According to collision theory for hard spheres 5 Å across, the gas-phase oxidative addition MoHCp(CO)2 + SiH2Cl2 → MoH2(SiHCl2)Cp(CO)2 (remark: not checked against measurements; no saddle was found, and the real rate may be far lower; may be far slower at low pressure) has a base-10 logarithm of an upper limit to the limiting high-pressure rate constant k∞ in cm³ molecule⁻¹ s⁻¹ at 100 °C of -9.6, a base-10 logarithm of an upper limit to the limiting high-pressure rate constant k∞ in cm³ molecule⁻¹ s⁻¹ at 200 °C of -9.5, a base-10 logarithm of an upper limit to the limiting high-pressure rate constant k∞ in cm³ molecule⁻¹ s⁻¹ at 300 °C of -9.5 and a base-10 logarithm of an upper limit to the limiting high-pressure rate constant k∞ in cm³ molecule⁻¹ s⁻¹ at 400 °C of -9.4.

According to r2SCAN ΔSCF, an O atom (of a hydroxyl; neighbours In at 2.22 Å (which has 6 O), In at 2.26 Å (6 O), Zn at 2.29 Å (5 O); H at 0.973 Å; 0.97 Å from the defect) at interstitial H (charge +1; as a hydroxyl; nearest metals Zn at 2.3 Å, Zn at 2.5 Å, In at 2.7 Å, In at 2.7 Å and In at 2.7 Å) in amorphous indium-zinc oxide (1:2 In:Zn) (remark: a learned potential made the glass; without the cell's charged background, about 0.2 eV higher per unit of positive charge) has an O 1s core-level shift (CLS) from the mean O binding energy in the pristine film of 1.40 eV.

At the HSE06 on r2SCAN geometries level, a Zn atom (bonded to 4 O; 3.11 Å from the defect) at an O vacancy holding one H (charge +1; as H on metal; the missing O was bonded to 2 In and 1 Ga; nearest metals Ga at 1.8 Å, In at 2.5 Å, In at 2.5 Å, Zn at 3.2 Å and In at 3.6 Å) in a-In–Ga–Zn–O with cation ratio In:Ga:Zn = 5:1:6 (remark: such values missed their lab check; a learned potential made the glass) shows a ⁶⁷Zn quadrupole coupling constant (C_Q) of 27.2 MHz.

At the PBE0-D3(BJ) on r2SCAN+rVV10 geometries level, the reaction B-O + H2 → B-H + H-O of one molecule with one B-O bond in borosilicate glass with four B to 15 Si (modelled as Si30B8O72) (at one 1.37 Å bond picked for a low transition state, with the attacked B bonded to 3 O, and the leaving O to 1 B and 1 Si at an angle of 124° to the bond) (remark: barely checked against measurements; the glass is a bond-switching model; probably about 0.2 eV too low, to judge by coupled cluster on molecules) shows a ΔE‡ (relative to the separated gas molecule and glass) of 1.74 eV and a reaction barrier measured from the molecule's most stable state beside the bond of 1.82 eV.

At the rev-vdW-DF2 level, AlCl2F adsorbed on the (100) facet of NiAl with Al as the terminating layer shows a minimum Al-Al bond length between adsorbate and surface of 2.51 Å, a minimum bond length from adsorbed-species chlorine to surface aluminum of 2.36 Å, a minimum bond length from adsorbed-species fluorine to surface aluminum of 1.86 Å, a r_max(Al–Cl), adsorbate-internal bonds of 2.38 Å and an intramolecular Al–F bond length of the adsorbed species of 1.87 Å.

According to r2SCAN with a full core hole, an O atom (neighbours Ga at 1.85 Å (which has 5 O), Ga at 1.98 Å (5 O), In at 2.23 Å (6 O)) in amorphous In-Ga oxide (In:Ga = 1:2) (defect-free, quenched sample 7, 1 eV broadening, energy scale calibrated to ZnO's measured peak) (remark: such values missed their lab check; a learned potential made the glass) has an O K-edge NEXAFS peak position (5th of 5) of 546.6 eV.

According to DD-RSH-CAM, Li on As's site in alpha-As2Te3 (C2/m) (on the 4i site with 3 Te neighbours at a mean 2.67 Å) (remark: spin-orbit coupling matters here, and is left out; this method missed its lab check) has a (0/-2) defect level above the top of the valence band of 0.07 eV and a (0/-2) defect level below the bottom of the conduction band of 0.53 eV.

At the DFT-PBEsol level, Ag_Ta at a ⟨100⟩-type edge dislocation in tantalum (Im-3m, cubic) (dislocation with b = ⟨100⟩ lying along ⟨011⟩ in the (011) slip plane, defect–image distance 9.3 Å along the line) shows a distance between Ag and its closest neighboring atom at the core of 2.70 Å, a Loewdin partial charge of the silver atom at the dislocation core of 0.67 e, a distance of the lowest-energy site from the dislocation core centre of 1.6 Å and an excess Voronoi volume of the lowest-energy site, evaluated in the undecorated dislocation core of -3.0 %.

According to optB88-vdW//rev-vdW-DF2, the reaction Ni(CH2CHCH2)(Cp)* + H* → Ni(Cp)* + CH3CHCH2* on Ni(111) (remark: the same calculation in rev-vdW-DF2 missed its lab check; the program warned about an electronic state; the path may rise further; only an estimate, as no saddle converged) has an energy barrier measured from the isolated adsorbed reactants of 0.86 eV.

According to HSE06 ΔSCF on r2SCAN+rVV10 geometries, a Mo atom (in MoO2; bonded to 2 O, and to 3 O of the surface) of the adsorbed product of the step O-H* + O-MoO2Cl* → (O)2MoO2* + HCl (earlier: MoO2Cl2 binds at O-H and loses Cl as HCl) on hydroxylated m-HfO2(001) slab with 7.6 bridge-bonded OH per nm² of surface (0.95 nm⁻² coverage) (remark: not checked against measurements; the product may have lower forms; less sure, as electrons probably drifted into a level that the hole pulls down; less sure for a transition metal in a compound) has a Mo 3d5/2 core-electron binding energy shift (ΔCEBE) from Mo attached to 2 O and 2 Cl in an isolated MoO2Cl2 molecule of -1.98 eV.

According to DD-PBE0 on HSE06 geometries, Ge-site Tc (TcGe) in argutite (germanium dioxide) (charge +1, spin 1, about C2h symmetry, nucleus: Ge with 6 O at 1.87 to 1.95 Å, 3.48 Å from the atom with the most spin, mean of 2 alike) (remark: the ground state is unsure) has a ⁷³Ge quadrupolar coupling constant of 19.5 MHz and a N↑ − N↓ in the atom's Voronoi cell of 0.004 electrons.

At the HSE06 on r2SCAN geometries level, AlN (P63mc) with Ge on 2.78% of the Al sites (1.3×10²¹ cm⁻³) (periodic array of neutral dopants, at the undoped r2SCAN lattice, no spin-orbit coupling) (remark: not checked against measurements) shows a theoretical center of gravity of the minority-spin in-gap impurity band relative to the valence-band maximum of 5.49 eV, a theoretical onset of the impurity band in the gap (minority spin, VBM set to zero) of 5.12 eV, a theoretical E_top − E_VBM of the minority-spin in-gap impurity band of 5.60 eV, an occupancy of the minority-spin in-gap impurity band of 0.0 %, a dopant (Ge) contribution to the spin-minority defect band in the gap of 33 % and a fraction of the minority-spin in-gap impurity band localized on the nearest neighbors of Ge of 42 %.

According to r2SCAN with HSE06 band edges, Mg-site As (AsMg) in magnesium zinc oxide MgZnO2 (Pmc21, orthorhombic) (alloy with ordered site occupancies, growth conditions best suited to forming the defect, μ_As − μ_As(elemental) = 0 eV, μ_Mg − μ_Mg(elemental) = -3.64 eV) (remark: the host itself is unstable; the chemical potentials are unsure; an unsure finite-size correction; not checked against measurements) has a charge-state +3 formation energy (EF at the VB maximum) of -4.83 eV.

According to DFT-r2SCAN, a Ga atom (bonded to 4 O; 3.34 Å from the defect) at an O vacancy (charge +2; the missing O was bonded to 4 Zn; nearest metals Zn at 2.2 Å, Zn at 2.5 Å, Zn at 2.6 Å, Ga at 3.3 Å and Ga at 3.6 Å) in a-In–Ga–Zn–O with cation ratio In:Ga:Zn = 1:1:2 (remark: not checked against measurements; a learned potential made the glass; without the cell's charged background, about 0.2 eV higher per unit of positive charge; with the core hole its sign may differ) has a Ga 1s binding energy shift in the initial-state approximation, relative to the Ga mean in the pristine film of 0.27 eV and an initial-state Ga 1s core-level binding energy shift relative to the same atom in the defect-free structure of 0.12 eV.

According to HISS, an As vacancy near the interface of Al2O3 on As-terminated GaAs(001) (3.6 Å into the GaAs from interface 1, the upper As-terminated (001) face of GaAs against Al2O3, at a site bonded to 4 Ga, Fermi level at the VBM of GaAs, against grey As) (remark: one site in one model; not converged with the cell's size; not checked against measurements) has a formation energy, charge state -1 of 4.27 eV.

At the ωB97M-V/SMD//B3LYP-D4 level, the aqueous cleavage of the Hf-N bond of Hf(NH2)3-NHHf(NH2)3 (a cluster model of a nitrogen-rich nitride of Hf) by F⁻ (3 further explicit waters, etchant at 1 mol/L, a path on which the metal first binds the new group) (remark: this method missed its lab check; another path, with a much lower barrier, may be taken instead; the metal has fewer neighbors than in many solids, so may react far more easily than its film; the metal may hold too few waters; ωB97M-V's barriers on metals are below measured ones; forms with a further bridge, which can be much lower, were left out) shows a Gibbs free energy barrier at 25 °C (largest rise from the reactants or any preceding minimum) of 56.0 kJ mol⁻¹ and a log10 of the per-bond transition state theory rate in s⁻¹ at 25 °C in 1 M etchant of 3.0.